formula, symmetry, system, theory, result
LiBiSeTe, Pmn21, "(100) surface, 4.4 Å film", rev-vdW-DF2, calculated bandgap 1.25 eV
LiCoAs, P4/nmm, -, DFT (PBEsol), heat of formation -0.49 eV per atom
MoGeSi (100), I4mm, 4.9-Å-thick slab, DFT (PBE), specific surface energy 2.10 J/m2
cubic SrTiO3, -, "Ta-for-Ti substitution, 1 of 7 replaced", SevenNet-l3i5 (machine-learned potential), substitution energy 0.45 eV